DFT results

With r2SCAN+rVV10, we obtain for perovskite SrTiO3 with 1 Bi and 1 Na both substituting for Sr per 4 formula units (lowest in energy of the configurations tested, no applied stress, space group Pm) (remark: not checked against measurements) a theoretical band gap of 2.70 eV.
With DFT (LDA), we obtain for Ge-substituted Pbca Hf0.5Zr0.5O2 (antipolar orthorhombic), Ge/(all cations) = 25% (cell and ions relaxed to zero stress, single Hf12Zr12Ge8O64 SQS cell) (remark: not checked against measurements) a shortest edge of the pseudocubic cell of 4.933 Å, a middle edge of the pseudocubic cell of 5.004 Å and a longest edge of the pseudocubic cell of 5.130 Å.
With DFT-PBEsol, we obtain for F on O's site in a stack of amorphous HfO2 and amorphous SiO2 between TiN(001) electrodes with 1.7 more O per nm² (2.1 Å from the electrode surface plane at interface 1 (a-HfO2), coordinated by 2 Hf + 1 Ti, 8.6×10¹³ cm⁻²) (remark: one site in one model; not checked against measurements) a formation energy at the electrode's Fermi level (against F2 molecules and O2 molecules) of 0.31 eV.
With DFT-HSE06, we obtain for a native Ga interstitial (Ga_i) in hexagonal GaN (charge +2, spin 1/2, about C3v symmetry, nucleus: N with 5 Ga at 1.95 to 2.23 Å, 1.95 Å from the atom with the most spin, mean of 3 alike) a principal ¹⁴N hyperfine value (smallest in size) of 29.7 MHz, a principal ¹⁴N hyperfine value (middle in size) of 29.7 MHz, a principal ¹⁴N hyperfine value (largest in size) of 39.8 MHz and a core-polarization part of the isotropic ¹⁴N hyperfine coupling of -2.76 MHz.
With DFT-PBEsol, we obtain for the band of the scissor of SbH2 bonded to Si (one mode per cell) at the reacting site after the step SbH3(g) → SbH2* + H* (at the two atoms of one dimer (bare Si and bare Si)) on Si(001)-2×1 surface without adsorbates (simulation cell of 2.4 nm²) (remark: not checked against measurements; the product may have lower forms; rough, from few k-points) an infrared intensity (per cell, summed over both in-plane directions) of 51 km/mol.
Calculations on an isolated system of one neutral palladium atom and one neutral lead atom (lowest-energy state found, with respect to the isolated atoms) with scalar-relativistic LDA (remark: not checked against measurements) yield an interaction energy (0.4 Å apart) of 8340.9 eV, an interaction energy (0.45 Å apart) of 5825.9 eV, an interaction energy (0.5 Å apart) of 4203.6 eV, an interaction energy (0.6 Å apart) of 2346.3 eV, an interaction energy (0.7 Å apart) of 1356.0 eV and an interaction energy (0.8 Å apart) of 802.5 eV.
Calculations on an unsupported (011) nanosheet comprising 8 cationic layers of orthorhombic Pca21-Hf0.5Zr0.5O2 (polar axis: c, cation order: alternating Hf/Zr planes, in-plane lattice: relaxed, areas: as cut, adsorbates: none, face labels: by as-cut polarization) with r2SCAN+rVV10 (remark: this method missed its lab check; the film left that phase as it relaxed, and what it became depends on the search) yield a change from the bulk in the spacing between cation layers 1 and 2 (counted from the polarization's positive face) of -38.5 %, a change from the bulk in the spacing between cation layers 2 and 3 (counted from the polarization's positive face) of 45.1 %, a change from the bulk in the spacing between cation layers 3 and 4 (counted from the polarization's positive face) of -31.5 %, a change from the bulk in the spacing between cation layers 4 and 5 (counted from the polarization's positive face) of 41.2 %, a change from the bulk in the spacing between cation layers 5 and 6 (counted from the polarization's positive face) of -31.5 % and a change from the bulk in the spacing between cation layers 6 and 7 (counted from the polarization's positive face) of 45.1 %.
Calculations on the ligand substitution [Co(H2O)6]²⁺ + S2O3²⁻ ⇄ [Co(S2O3)(H2O)5]⁰ + H2O in aqueous medium (ligand, in any protonation state: thiosulfate) with PBE0-D3(BJ)/SMD//B3LYP-D4 with 12 explicit outer waters (remark: the same calculation in ωB97M-V/SMD missed its lab check; the method's mean absolute error on like measurements is 2.2 log units) yield a log10 of the binding constant at 25 °C of 8.0.
With DD-PBE0, we obtain for N_O in amorphous Ga-Zn oxide (Ga:Zn = 1:1) (O site with Ga–O = 1.79 Å and Zn–O = 1.90, 1.95 Å before defect formation) (remark: a learned potential made the glass; not checked against measurements, and a related check on crystals missed; a single hole may be bound too weakly; one site in one model) a transition level below conduction band (0/-1) of 1.49 eV and a transition level above valence band (0/-1) of 2.62 eV.
Calculations on a Cl atom (in CH3AlCl; bonded to Al; accepting 3 H bonds from N) of the adsorbed product of the step N-H* + AlMe2Cl → N-AlMeCl* + CH4 on β-Si3N4 (0001) with surface densities of 6.0 nm⁻² for NH2 and 6.0 nm⁻² for NH (0.67 nm⁻² coverage) with HSE06 ΔSCF on r2SCAN+rVV10 geometries (remark: its lab check passed, but had no case like this; the product may have lower forms) yield a core-level Cl 2p3/2 binding energy (from the vacuum level of the adsorbate-free surface, calibrated to one measured line) of 202.60 eV.
Calculations on the reaction Al(acac)* + F* + Sn(acac)2(g) → Al(acac)2* + SnF(acac)(g) at a top Al atom (originally bonded to 3 O and 3 F) on fluorinated α-Al2O3(0001), with 15.3 F per nm² (1.37 nm² cell) with r2SCAN+rVV10 (remark: not checked against measurements; a state may be metastable) yield a reaction energy of the ligand's uptake of -0.17 eV.
Calculations on isopropoxodimethylaluminium adsorbed on a full inhibitor layer of bis(dimethylamino)dimethylsilane (bound by SiMe2(NMe2)2 → SiC6H17N2* + ½ H2; 1.9 per nm²), less one molecule per cell, on bare Ru(0001) surface (surface cell area 1.57 nm², p = 10 Pa) with transition-state theory on r2SCAN+rVV10 (remark: not checked against measurements; with estimated vibrations) yield a log10 of the equilibrium fractional coverage by the intact molecule, ignoring reactions (250 °C) of 0.0.
Calculations on a 4-atom Nb cluster on monolayer MoS2 (lowest form found, unreacted with the surface) with DFT-PBEsol (remark: the same calculation in r2SCAN+rVV10 missed its lab check; rests on an intact structure that is metastable against reacting with the surface; the program warned about an electronic state) yield a binding energy per atom against free atoms (positive if bound) of 5.28 eV.
Calculations on a surface Ru atom (bonded to 6 Al and 4 Ru, and to O of the adsorbate; 0.1 Å above the adsorbate-free surface's top heavy atom) beside intact adsorbed H2O on bare RuAl(110) (coverage 1.00 per nm²) with r2SCAN ΔSCF on r2SCAN+rVV10 geometries (remark: its lab check passed, but had no case like this; its calibration, in a metal, may not carry over) yield a core-level Ru 3d5/2 binding energy (from the Fermi level, calibrated to one measured line) of 278.78 eV.
Calculations on MoCl4 on the (321) surface of molybdenum with RPBE//rev-vdW-DF2 (remark: the same calculation in rev-vdW-DF2 missed its lab check; some starts fell apart, so it may be short-lived) yield an adsorption energy (negative if bound) of -3.86 eV and a formation energy (against Mo(s), HCl(g) and H2(g)) of -4.55 eV.
Calculations on self-trapped holes (peroxide, charge state +2) in amorphous In-Zn-O (In:Zn = 1:1) (residing within a few Å of an O atom with states at the top of the valence band, original first shell: 2 Zn at 1.91 and 1.95 Å, 1 In at 2.09 Å) with DFT-r2SCAN (remark: a learned potential made the glass; not checked against measurements, and a related check on crystals missed; one site in one model; the holes would rather be in the valence band) yield a transition level below conduction band (+2/0) of 1.33 eV and a transition level above valence band (+2/0) of -0.44 eV.
With rev-vdW-DF2, we obtain for Ni(CO)2 on the (111) surface of nickel a net Bader charge on the adsorbate of -0.69 e, a work function change on adsorption (one adsorbate per 0.85 nm²) of 0.39 eV and a highest harmonic wavenumber of the adsorbate of 1514 cm-1.
With r2SCAN+rVV10, we obtain for the reaction OH* + PhPO3H2 → C6H6O3P* + H2O (with further changes of bonds; PhPO3H2 = phenylphosphonic acid) on amorphous HfO2 surface with an OH density of 6.7 nm⁻² (supercell area of 1.19 nm²) (remark: one patch of a glass that a learned potential made; other bonds change too) a length of the new Hf-O bond in the product of 2.07 Å.
Calculations on a Ga atom (bonded to 4 O; 3.84 Å from the defect) at interstitial H (charge +1; as a hydroxyl; nearest metals Ga at 2.5 Å, Ga at 2.5 Å, Zn at 2.6 Å, Zn at 2.9 Å and Ga at 3.1 Å) in amorphous Ga-Zn mixed oxide with a molar Ga-to-Zn ratio of 5:1 with DFT-r2SCAN (remark: such values missed their lab check; a learned potential made the glass) yield a quadrupole coupling C_Q of ⁷¹Ga of 28.8 MHz and a field-gradient asymmetry η of 0.21.
With PBEsol + non-self-consistent spin-orbit coupling on rescaled r2SCAN geometries, we obtain for an isolated 0.77 nm thick (100) slab of Ir in Fm-3m ([001] transport, 4 ML slab, 300 K) (remark: not checked against measurements) a ballistic conductance per width (Fermi level shifted by -0.2 eV) of 15.8 G₀/nm, a ballistic conductance per width (Fermi level shifted by -0.1 eV) of 16.8 G₀/nm, a ballistic conductance per width (Fermi level shifted by +0.1 eV) of 17.6 G₀/nm and a ballistic conductance per width (Fermi level shifted by +0.2 eV) of 15.9 G₀/nm.
Calculations on the etch step (*O)3SiF + PF3(g) → (*O)2SiF2 + *OPF2 (PF3 breaking the Si-O back bond) on OH-terminated amorphous SiO2 (4.1 OH nm⁻²) (1.45 nm² slab cell, reaction at the Si with starting bonds of 1.58 Å to F and 1.60, 1.61 and 1.63 Å to O, of which the 1.63 Å one is cleaved) with r2SCAN+rVV10 (remark: one patch of a glass that a learned potential made; one site of one small amorphous model; the reference surface relaxed to a lower form; the surface is metastable, as it has a lower form; charges from the smooth valence density) yield a Bader charge of the reacting O atom at the transition state of -1.54 e, a Bader charge of the reacting Si atom at the transition state of 3.28 e, a Bader charge of the reacting P atom at the transition state of 2.26 e and a Bader charge of the reacting F atom at the transition state of -0.79 e.
With optB88-vdW//rev-vdW-DF2, we obtain for TaHCp adsorbed on N-terminated ε-TaN(10-11) (remark: the same calculation in rev-vdW-DF2 missed its lab check) a formation energy (against Ta(s), CH4(g) and H2(g)) of 2.98 eV.
Calculations on one N2 molecule in porous low-k organosilicate glass (SiCOH) with two methyl groups per three Si atoms (simulated as Si27C18O45H54) (at one supercell's bottleneck, with a closest N–H contact of 2.81 Å and its centre 2.56 Å from the nearest atom of the empty host) with transition-state theory on r2SCAN+rVV10 (remark: not checked against measurements; the glass is a bond-switching model; may be far too high, as there is hardly a barrier; a lower path may be missing; the top is approximate, as no saddle converged; uncertain by an order of magnitude or more; a real film may be far more permeable) yield a log10 of the permeability in mol/(m s Pa) (that cell's, dilute gas, 25 °C) of -12.1, a log10 of the permeability in mol/(m s Pa) (that cell's, dilute gas, 200 °C) of -12.5 and a log10 of the permeability in mol/(m s Pa) (that cell's, dilute gas, 400 °C) of -12.6.
Calculations on ZrO2:Te (Pca2₁, Te on 6.25% of cation sites) (stress-free, single Zr30Te2O64 special quasirandom structure, collective polarization reversal through the Pbcm intermediate with oxygen crossing the cation planes) with DFT (LDA) (remark: not checked against measurements) yield a switching barrier of 145.3 meV per formula unit, an energy of the reversed state relative to the start, with the dopants left in place of 0.0 meV per formula unit and a spontaneous polarization (half the charge switched along c) of 69.4 μC/cm².
Calculations on gaseous GaH2(NEtMe) (name: (ethylmethylamido)dihydridogallium) with ωB97M-V//ωB97X-D3(BJ) yield a vertical ionization energy of 8.21 eV.
Calculations on the reaction Al(C2H5)2* + F* → Al vacancy + AlF(C2H5)2(g) at a top Al atom (originally bonded to 5 F) on AlF3 (amorphous) (cell area 1.39 nm²) with rev-vdW-DF2//r2SCAN+rVV10 (remark: not checked against measurements; a state may be metastable; one site of one small amorphous model) yield a desorption energy of the etch product of 2.68 eV.
With HSE06 on r2SCAN geometries, we obtain for an O atom (bonded to 2 In and 2 Zn; 2.68 Å from the defect) at an O vacancy holding one H (charge +1; as H on metal; the missing O was bonded to 1 In and 3 Zn; nearest metals Zn at 1.8 Å, In at 2.1 Å, Zn at 2.3 Å, Zn at 2.5 Å and Zn at 3.6 Å) in non-crystalline In–Ga–Zn oxide with [In]:[Ga]:[Zn] = 1:1:2 (remark: such values missed their lab check; a learned potential made the glass) a quadrupole coupling C_Q of ¹⁷O of 2.47 MHz.
With r2SCAN + Boltzmann transport with a constant relaxation time, we obtain for Pt2Ga3 in P-3m1 (r2SCAN-relaxed structure) (remark: this method missed its lab check on Hall coefficients for a constant mean free path) an ordinary weak-field Hall coefficient at 295 K (negative if electron-like) (field along a) of 5.28 ×10⁻¹⁰ m³/C, an ordinary weak-field Hall coefficient at 295 K (negative if electron-like) (field along c) of 4.48 ×10⁻¹⁰ m³/C and an ordinary weak-field Hall coefficient at 295 K (negative if electron-like) (averaged over directions) of 5.02 ×10⁻¹⁰ m³/C.
With r2SCAN+rVV10, we obtain for Hf0.5Zr0.5O2 with the monoclinic P21/c structure, Gd acceptors on 6.25% of the cation sublattice, O-site vacancies (1.56%) providing charge compensation (in-plane lattice fixed to the polar phase's (001) plane at +3% biaxial strain, most stable orientation of this phase, one Hf15Zr15Gd2O63 special quasirandom structure) a mean Born effective charge of Gd of 3.95 e, a mean Born effective charge of Hf of 5.13 e, a mean Born effective charge of Zr of 5.21 e and a mean Born effective charge of O of -2.59 e.
With ωB97M-V//ωB97X-D3(BJ), we obtain for gaseous C2H3Cl (name: chloroethylene) a vertical ionization energy of 10.00 eV and an adiabatic ionization energy of 9.75 eV.
With RPBE, we obtain for a single Ru adatom on the Co(0001) surface whose outermost layer is one-quarter Ga (remark: the added element's arrangement is assumed) a distance to the nearest Co atom (at its lowest site) of 2.38 Å, a height above the clean surface's outermost atom (at its lowest site) of 1.43 Å, a Bader charge (at its lowest site) of -0.12 e and a magnitude of its Hirshfeld spin moment (at its lowest site) of 2.19 μB.
With PBEsol (partly with r2SCAN force constants) + T-matrix, we obtain for Y on B's site in zinc-blende BP in F-43m (neutral, Y relaxed off the site) (remark: not checked against measurements; from a small supercell, whose images affect the defect strongly) a resonant phonon-scattering frequency of 2.2 THz.